Computed values

rutile TiO₂, clean (110) surface, ordered monolayer of the sulfonic acid C6H6O3S (R-SO3H → RSO3* + H*, R = phenyl, H* on a surface anion)
functional: BEEF-vdW on rev-vdW-DF2 geometries
remark: not checked against measurements; sensitive to the slab's thickness; a small difference, which magnifies errors
ΔE_rxn per additional molecule for a coverage change from 2.61 to 3.49 nm⁻² (exothermic if negative): -0.7 eV

clean Au(111) single-crystal surface, ordered monolayer of the thiol C11H22S (R-SH → RS* + ½ H2, R = undec-10-enyl)
functional: optB88-vdW on rev-vdW-DF2 geometries
remark: not checked against measurements; without the metal adatoms that real thiolates bind; without the herringbone reconstruction; a small difference, which magnifies errors
ΔE_rxn per additional molecule for a coverage change from 3.92 to 4.58 nm⁻² (exothermic if negative): -2.0 eV
ΔE_rxn per additional molecule for a coverage change from 4.58 to 5.49 nm⁻² (exothermic if negative): -0.7 eV

bare NiAl(110), ordered monolayer of the phosphonic acid C12H27O3P (R-PO(OH)2 → RPO3H* + ½ H2, R = dodecyl)
functional: rev-vdW-DF2
remark: not checked against measurements; a small difference, which magnifies errors
ΔE_rxn per additional molecule for a coverage change from 3.46 to 4.33 nm⁻² (exothermic if negative): -3.7 eV

clean Ir(111) single-crystal surface, ordered monolayer of C6H6O (R-OH → RO* + ½ H2, R = phenyl)
functional: BEEF-vdW on rev-vdW-DF2 geometries
remark: not checked against measurements; a thicker slab probably binds a little more strongly; a small difference, which magnifies errors; at one density or more, a ring has leant over, and binds through its carbons
ΔE_rxn per additional molecule for a coverage change from 3.93 to 4.49 nm⁻² (exothermic if negative): 2.6 eV

bare Cu(110), ordered monolayer of the phosphonic acid C6H7O3P (R-PO(OH)2 → RPO3H* + ½ H2, R = phenyl)
functional: optB88-vdW on rev-vdW-DF2 geometries
remark: not checked against measurements; a thicker slab binds a little more weakly; a small difference, which magnifies errors; at one density or more, a proton has passed between the heads, so the equation gives their average form
ΔE_rxn per additional molecule for a coverage change from 3.72 to 4.46 nm⁻² (exothermic if negative): -1.8 eV

clean Pt(111) single-crystal surface, ordered monolayer of the amine C6H7N (R-NH2 → RNH2*, R = phenyl)
functional: r2SCAN+rVV10 on rev-vdW-DF2 geometries
remark: not checked against measurements; a small difference, which magnifies errors; at one density or more, not every molecule is bonded to the surface
ΔE_rxn per additional molecule for a coverage change from 3.75 to 4.28 nm⁻² (exothermic if negative): -1.0 eV
ΔE_rxn per additional molecule for a coverage change from 4.28 to 5.00 nm⁻² (exothermic if negative): -0.3 eV

clean (0001) facet of α-phase Al₂O₃, ordered monolayer of the phosphonic acid C11H26NO3P (R-PO(OH)2 → RPO3H* + H*, R = 11-aminoundecyl, H* on a surface anion)
functional: rev-vdW-DF2
remark: not checked against measurements; a small difference, which magnifies errors; at one density or more, protons moved, so the layer isn't quite the equation's product; at one density or more, includes a rearrangement of the surface
ΔE_rxn per additional molecule for a coverage change from 2.56 to 3.41 nm⁻² (exothermic if negative): -2.3 eV
ΔE_rxn per additional molecule for a coverage change from 3.41 to 5.11 nm⁻² (exothermic if negative): -4.0 eV

bare monoclinic ZrO2(-111), ordered monolayer of the thiol C6H5F9S (R-SH → RS* + H*, R = 1H,1H,2H,2H-perfluorohexyl, H* on a surface anion)
functional: rev-vdW-DF2
remark: not checked against measurements; a small difference, which magnifies errors; at one density or more, protons moved, so the layer isn't quite the equation's product
ΔE_rxn per additional molecule for a coverage change from 2.25 to 3.38 nm⁻² (exothermic if negative): -1.1 eV

rutile SnO₂, clean (110) surface, ordered monolayer of the carboxylic acid C12H24O3 (R-COOH → RCOO* + H*, R = 11-hydroxyundecyl, H* on a surface anion)
functional: BEEF-vdW on rev-vdW-DF2 geometries
remark: not checked against measurements; sensitive to the slab's thickness; a small difference, which magnifies errors
ΔE_rxn per additional molecule for a coverage change from 2.33 to 3.11 nm⁻² (exothermic if negative): -1.9 eV

clean Ag(111) single-crystal surface, ordered monolayer of the carboxylic acid C13H23F3O2 (R-COOH → RCOO* + ½ H2, R = 12,12,12-trifluorododecyl)
functional: rev-vdW-DF2
remark: not checked against measurements; a small difference, which magnifies errors
ΔE_rxn per additional molecule for a coverage change from 3.47 to 3.97 nm⁻² (exothermic if negative): -1.2 eV
ΔE_rxn per additional molecule for a coverage change from 3.97 to 4.63 nm⁻² (exothermic if negative): -0.9 eV

bare AlN(10-10), ordered monolayer of the carboxylic acid C19H38O2 (R-COOH → RCOO* + H*, R = octadecyl, H* on a surface anion)
functional: r2SCAN+rVV10 on rev-vdW-DF2 geometries
remark: not checked against measurements; a small difference, which magnifies errors
ΔE_rxn per additional molecule for a coverage change from 2.59 to 3.24 nm⁻² (exothermic if negative): -6.3 eV
ΔE_rxn per additional molecule for a coverage change from 3.24 to 4.32 nm⁻² (exothermic if negative): -3.9 eV

pristine (111) face of Cu₂O, ordered monolayer of the phosphonic acid C2H7O3P (R-PO(OH)2 → RPO3H* + H*, R = ethyl, H* on a surface anion)
functional: BEEF-vdW on rev-vdW-DF2 geometries
remark: not checked against measurements; a non-stoichiometric surface may be more stable; a small difference, which magnifies errors; at one density or more, not every molecule is bonded to the surface; at one density or more, protons moved, so the layer isn't quite the equation's product; at one density or more, includes a rearrangement of the surface
ΔE_rxn per additional molecule for a coverage change from 3.23 to 4.84 nm⁻² (exothermic if negative): -0.8 eV

pristine (100) face of TiC, ordered monolayer of the amine C4H11N (R-NH2 → RNH2*, R = butyl)
functional: optB88-vdW on rev-vdW-DF2 geometries
remark: not checked against measurements; a small difference, which magnifies errors
ΔE_rxn per additional molecule for a coverage change from 3.57 to 4.29 nm⁻² (exothermic if negative): -1.0 eV
ΔE_rxn per additional molecule for a coverage change from 4.29 to 5.36 nm⁻² (exothermic if negative): -1.1 eV

pristine (110) face of RuO₂, ordered monolayer of the alcohol C12H26O (R-OH → RO* + H*, R = dodecyl, H* on a surface anion)
functional: r2SCAN+rVV10 on rev-vdW-DF2 geometries
remark: not checked against measurements; r2SCAN+rVV10's magnetism here may be an artefact; a small difference, which magnifies errors; at one density or more, protons moved, so the layer isn't quite the equation's product; at one density or more, without spin, though the layer may be magnetic
ΔE_rxn per additional molecule for a coverage change from 3.40 to 5.10 nm⁻² (exothermic if negative): -1.9 eV

bare WC(0001), ending in W, ordered monolayer of the carboxylic acid C9H18O2 (R-COOH → RCOO* + ½ H2, R = octyl)
functional: r2SCAN+rVV10 on rev-vdW-DF2 geometries
remark: not checked against measurements; a small difference, which magnifies errors; at one density or more, a carboxylate has bent over, and binds through its carbon too
ΔE_rxn per additional molecule for a coverage change from 3.90 to 4.55 nm⁻² (exothermic if negative): -3.1 eV
ΔE_rxn per additional molecule for a coverage change from 4.55 to 5.47 nm⁻² (exothermic if negative): -2.9 eV

clean Ta(110) single-crystal surface, ordered monolayer of the phosphonic acid C8H19O3P (R-PO(OH)2 → RPO3* + H2, R = octyl)
functional: rev-vdW-DF2
remark: not checked against measurements; a small difference, which magnifies errors
ΔE_rxn per additional molecule for a coverage change from 3.72 to 4.35 nm⁻² (exothermic if negative): -3.2 eV
ΔE_rxn per additional molecule for a coverage change from 4.35 to 5.21 nm⁻² (exothermic if negative): -2.7 eV

clean Ta-terminated θ-TaN(0001), ordered monolayer of the phosphonic acid C4H11O3P (R-PO(OH)2 → RPO3H* + ½ H2, R = butyl)
functional: optB88-vdW on rev-vdW-DF2 geometries
remark: not checked against measurements; the uncoated surface has a lower, rebuilt form; a small difference, which magnifies errors; at one density or more, a head's P has sunk onto the metal, so it's no plain phosphonate; at one density or more, a proton has passed between the heads, so the equation gives their average form; at one density or more, a packing that reacted further is lower, so the layer may not last
ΔE_rxn per additional molecule for a coverage change from 3.36 to 3.84 nm⁻² (exothermic if negative): -6.1 eV

bare Pd(111), ordered monolayer of the thiol C12H26S (R-SH → RS* + ½ H2, R = dodecyl)
functional: rev-vdW-DF2
remark: not checked against measurements; r2SCAN+rVV10's magnetism here may be an artefact; a small difference, which magnifies errors
ΔE_rxn per additional molecule for a coverage change from 3.81 to 4.36 nm⁻² (exothermic if negative): -2.0 eV
ΔE_rxn per additional molecule for a coverage change from 4.36 to 5.09 nm⁻² (exothermic if negative): -1.1 eV

(001) face of bare monoclinic HfO₂, ordered monolayer of the carboxylic acid C12H25NO2 (R-COOH → RCOO* + H*, R = 11-aminoundecyl, H* on a surface anion)
functional: rev-vdW-DF2
remark: not checked against measurements; the surface may rebuild to a lower form; a small difference, which magnifies errors; at one density or more, includes a rearrangement of the surface
ΔE_rxn per additional molecule for a coverage change from 2.53 to 3.79 nm⁻² (exothermic if negative): -3.2 eV

rutile GeO₂, clean (110) surface, ordered monolayer of the sulfonic acid C12H26O3S (R-SO3H → RSO3* + H*, R = dodecyl, H* on a surface anion)
functional: rev-vdW-DF2
remark: not checked against measurements; sensitive to the slab's thickness; a small difference, which magnifies errors
ΔE_rxn per additional molecule for a coverage change from 2.80 to 3.74 nm⁻² (exothermic if negative): -2.0 eV

pristine (100) face of TiN, ordered monolayer of the carboxylic acid C7H5F9O2 (R-COOH → RCOO* + ½ H2, R = 1H,1H,2H,2H-perfluorohexyl)
functional: r2SCAN+rVV10 on rev-vdW-DF2 geometries
remark: not checked against measurements; a small difference, which magnifies errors
ΔE_rxn per additional molecule for a coverage change from 2.80 to 3.20 nm⁻² (exothermic if negative): -3.7 eV
ΔE_rxn per additional molecule for a coverage change from 3.20 to 3.74 nm⁻² (exothermic if negative): -3.0 eV

clean Al(111) single-crystal surface, ordered monolayer of the amine C6H7N (R-NH2 → RNH2*, R = phenyl)
functional: rev-vdW-DF2
remark: not checked against measurements; a thicker slab binds a little more weakly; a small difference, which magnifies errors; at one density or more, not every molecule is bonded to the surface
ΔE_rxn per additional molecule for a coverage change from 3.63 to 4.15 nm⁻² (exothermic if negative): -1.4 eV
ΔE_rxn per additional molecule for a coverage change from 4.15 to 4.84 nm⁻² (exothermic if negative): -0.2 eV

clean Rh(111) single-crystal surface, ordered monolayer of the thiol C7H8S (R-SH → RS* + ½ H2, R = benzyl)
functional: optB88-vdW on rev-vdW-DF2 geometries
remark: not checked against measurements; a small difference, which magnifies errors
ΔE_rxn per additional molecule for a coverage change from 3.22 to 4.02 nm⁻² (exothermic if negative): -2.4 eV
ΔE_rxn per additional molecule for a coverage change from 4.02 to 4.60 nm⁻² (exothermic if negative): -1.0 eV

bare tetragonal SrTiO3(001), SrO-ended, ordered monolayer of the phosphonic acid C10H6F17O3P (R-PO(OH)2 → RPO3H* + H*, R = 1H,1H,2H,2H-perfluorodecyl, H* on a surface anion)
functional: optB88-vdW on rev-vdW-DF2 geometries
remark: not checked against measurements; a small difference, which magnifies errors; at one density or more, protons moved, so the layer isn't quite the equation's product; at one density or more, includes a rearrangement of the surface
ΔE_rxn per additional molecule for a coverage change from 1.65 to 2.20 nm⁻² (exothermic if negative): -4.5 eV
ΔE_rxn per additional molecule for a coverage change from 2.20 to 3.30 nm⁻² (exothermic if negative): -3.7 eV

pristine (10-10) surface of wurtzite ZnO, ordered monolayer of the phosphonic acid C6H7O3P (R-PO(OH)2 → RPO3H* + H*, R = phenyl, H* on a surface anion)
functional: BEEF-vdW on rev-vdW-DF2 geometries
remark: not checked against measurements; a small difference, which magnifies errors; at one density or more, protons moved, so the layer isn't quite the equation's product
ΔE_rxn per additional molecule for a coverage change from 2.39 to 2.98 nm⁻² (exothermic if negative): -3.0 eV
ΔE_rxn per additional molecule for a coverage change from 2.98 to 3.98 nm⁻² (exothermic if negative): -1.5 eV

clean Ti(0001) single-crystal surface, ordered monolayer of the carboxylic acid C11H5F17O2 (R-COOH → RCOO* + ½ H2, R = 1H,1H,2H,2H-perfluorodecyl)
functional: r2SCAN+rVV10 on rev-vdW-DF2 geometries
remark: not checked against measurements; r2SCAN+rVV10's magnetism here may be an artefact; a small difference, which magnifies errors; at one density or more, a carboxylate has bent over, and binds through its carbon too; at one density or more, without spin, though the layer may be magnetic
ΔE_rxn per additional molecule for a coverage change from 2.25 to 2.69 nm⁻² (exothermic if negative): -6.3 eV
ΔE_rxn per additional molecule for a coverage change from 2.69 to 3.37 nm⁻² (exothermic if negative): -6.3 eV